Task: estimate the PBEsol ΔSCF on r2SCAN+rVV10 geometries result for a surface Co atom (bonded to 9 Co, and to B of the adsorbate; level with the adsorbate-free surface's top heavy atom; one of 3 alike) beside reacted BCl3 (split into BCl (on Co) and 2 × Cl (on Co)) on bare Co(0001) (coverage 1.19 per nm²) (remark: its lab check passed, but had no case like this; its calibration, in a metal, may not carry over; other products may be lower; about the mean of a spin-split line).
Answer: binding energy E_b of the cobalt 2p3/2 level with respect to the Fermi energy after calibration to one experimental line 778.22 eV

Task: estimate the PBEsol ΔSCF on r2SCAN+rVV10 geometries result for a surface Co atom (bonded to 7 Si, and to O of the adsorbate; 0.5 Å below the adsorbate-free surface's top heavy atom) beside reacted CF3COOH (split into OH (on Co and Si) and C2F3O (on Co and Si)) on adsorbate-free CoSi2(111) cut to expose an intact Si-Co-Si sandwich layer (0.91 nm⁻² coverage) (remark: its lab check passed, but had no case like this; its calibration, in a metal, may not carry over; other products may be lower).
Answer: binding energy E_b of the cobalt 2p3/2 level with respect to the Fermi energy after calibration to one experimental line 778.28 eV